{"compound": "uncoated AlN(10-10) substrate", "system": "ordered monolayer of the thiol C6H6S (R-SH → RS* + H*, R = phenyl, H* on a surface anion), 4.32 molecules per nm², 2 per cell", "method": "r2SCAN+rVV10 on rev-vdW-DF2 geometries", "remark": "this kind of calculation missed its lab check; such changes were mostly too negative", "change in work function on coating (the step in the vacuum level, with no band bending) [eV]": -0.23}
{"compound": "bare tetragonal SrTiO3(001), TiO2-ended", "system": "ordered monolayer of the amine C12H27N (R-NH2 → RNH2*, R = dodecyl), 3.3 molecules per nm², 1 per cell", "method": "rev-vdW-DF2", "remark": "this kind of calculation missed its lab check; such changes were mostly too negative", "change in work function on coating (the step in the vacuum level, with no band bending) [eV]": -2.24}
{"compound": "bare monoclinic ZrO2(-111)", "system": "ordered monolayer of the thiol C7H8S (R-SH → RS* + H*, R = benzyl, H* on a surface anion), 2.25 molecules per nm², 1 per cell", "method": "BEEF-vdW on rev-vdW-DF2 geometries", "remark": "this kind of calculation missed its lab check; such changes were mostly too negative", "change in work function on coating (the step in the vacuum level, with no band bending) [eV]": -0.41}
{"compound": "clean nickel (111) surface", "system": "ordered monolayer of the phosphonic acid C11H25O4P (R-PO(OH)2 → RPO3H* + ½ H2, R = 11-hydroxyundecyl), 3.21 molecules per nm², 1 per cell", "method": "BEEF-vdW on rev-vdW-DF2 geometries", "remark": "this kind of calculation missed its lab check; such changes were mostly too negative", "change in work function on coating [eV]": -0.95}
{"compound": "uncoated ZrN(100) substrate", "system": "ordered monolayer of the phosphonic acid C6H7O3P (R-PO(OH)2 → RPO3H* + ½ H2, R = phenyl), 4.77 molecules per nm², 2 per cell", "method": "rev-vdW-DF2", "remark": "this kind of calculation missed its lab check; such changes were mostly too negative", "change in work function on coating [eV]": -0.02}
{"compound": "bare rutile SnO2(110)", "system": "ordered monolayer of the alcohol C18H38O (R-OH → RO* + H*, R = octadecyl, H* on a surface anion), 3.11 molecules per nm², 2 per cell", "method": "BEEF-vdW on rev-vdW-DF2 geometries", "remark": "this kind of calculation missed its lab check; sensitive to the slab's thickness; such changes were mostly too negative", "change in work function on coating (the step in the vacuum level, with no band bending) [eV]": -1.15}
{"compound": "clean copper (110) surface", "system": "ordered monolayer of the phosphonic acid C4H11O3P (R-PO(OH)2 → RPO3H* + ½ H2, R = butyl), 3.72 molecules per nm², 1 per cell", "method": "r2SCAN+rVV10 on rev-vdW-DF2 geometries", "remark": "this kind of calculation missed its lab check; such changes were mostly too negative; a thicker slab binds a little more weakly", "change in work function on coating [eV]": -0.66}
{"compound": "clean rhodium (111) surface", "system": "ordered monolayer of the alkyne C8H6 (R-C≡CH → RCC* + ½ H2, R = phenyl), 4.6 molecules per nm², 2 per cell", "method": "optB88-vdW on rev-vdW-DF2 geometries", "remark": "this kind of calculation missed its lab check; such changes were mostly too negative; noisy by about 0.05 eV", "change in work function on coating [eV]": -1.58}
{"compound": "clean platinum (111) surface", "system": "ordered monolayer of the phosphonic acid C7H9O3P (R-PO(OH)2 → RPO3H* + ½ H2, R = benzyl), 5 molecules per nm², 2 per cell", "method": "BEEF-vdW on rev-vdW-DF2 geometries", "remark": "this kind of calculation missed its lab check; such changes were mostly too negative", "change in work function on coating [eV]": -1.73}
{"compound": "clean aluminum (111) surface", "system": "ordered monolayer of the phosphonic acid C11H25O3P (R-PO(OH)2 → RPO3H* + ½ H2, R = undecyl), 4.15 molecules per nm², 2 per cell", "method": "rev-vdW-DF2", "remark": "this kind of calculation missed its lab check; such changes were mostly too negative; a thicker slab binds a little more weakly", "change in work function on coating [eV]": -1.73}
{"compound": "adsorbate-free rutile-type GeO2(110)", "system": "ordered monolayer of the carboxylic acid C19H38O2 (R-COOH → RCOO* + H*, R = octadecyl, H* on a surface anion), 4.2 molecules per nm², 3 per cell", "method": "optB88-vdW on rev-vdW-DF2 geometries", "remark": "this kind of calculation missed its lab check; sensitive to the slab's thickness; such changes were mostly too negative", "change in work function on coating (the step in the vacuum level, with no band bending) [eV]": -1.70}